Simulation summary

- fluorite-type cobalt disilicide (Fm$\bar{3}$m, No. 225), uniaxially strained by -0.75% along [001]: PBEsol resistivity times mean free path, ρλ (in the basal plane) 9.147 10⁻¹⁶ Ω m², resistivity times mean free path, ρλ (along c) 9.403 10⁻¹⁶ Ω m², energy relative to the unstrained cell 0.323 meV/atom, uniaxial stress, positive in tension -1.123 GPa
- trigonal Ca1 Ga1 H1 Si1 (P3m1, No. 156): PBEsol (remark: doubtful: the gap is so narrow that the bands may be crossed or inverted) calculated smallest direct gap 1.171 eV